## orthorhombic Cl2 O1 Ta1 (Pmmn)
HSE results
calculated smallest direct gap: 1.90 eV

## trigonal thallium silver selenide (TlAg3Se2) (P-3m1)
GGA-PBE results
net magnetic moment μ: 0.00 Bohr magnetons per atom

## triclinic F2 Li2 O4 P1 V1 (P1)
r2SCAN+U results
remark: the magnetic order is undecided
net magnetic moment μ: 0.20 Bohr magnetons per atom

## Gd2AgO4 (Cmce)
r²SCAN results
remark: the crystal is unstable
O2 release energy: 0.72 eV per molecule

## tetragonal lanthanum manganese ruthenium germanide (LaMnRuGe2) (P4/nmm)
r²SCAN results
net magnetic moment μ: 0.00 Bohr magnetons per atom

## cubic lithium copper hafnium selenide (LiCu3HfSe4) (P-43m)
HSE results
calculated smallest direct gap: 2.86 eV
ρ_calc: 5.74 g/cm^3
signed distance to the hull of all other phases (positive above): -9 meV atom⁻¹

## orthorhombic lead aluminum chloride (Pb2AlCl7) (Pmn21)
r2SCAN+rVV10 results
heat of formation: -1.60 eV atom⁻¹

## PrAuPb (P63/mmc)
r²SCAN results
ρ_calc: 11.25 g/cm^3
signed distance to the hull of all other phases (positive above): 136 meV atom⁻¹
DOS(E_F): 0.28 per eV per atom

## hexagonal Co8Ni3Cu3 intermetallic (P-6m2)
r²SCAN results
heat of formation: 0.02 eV atom⁻¹

## LiV4C4 (I4/m)
r²SCAN results
net magnetic moment μ: 0.00 Bohr magnetons per atom

## triclinic B2 Bi1 Br1 O4 (P-1)
r²SCAN results
ρ_calc: 5.28 g/cm^3
signed distance to the hull of all other phases (positive above): 57 meV atom⁻¹
cohesive energy of the solid: 5.43 eV atom⁻¹

## monoclinic lithium iron sulfide (Li2FeS2) (P21/m)
r²SCAN results
net magnetic moment μ: 0.00 Bohr magnetons per atom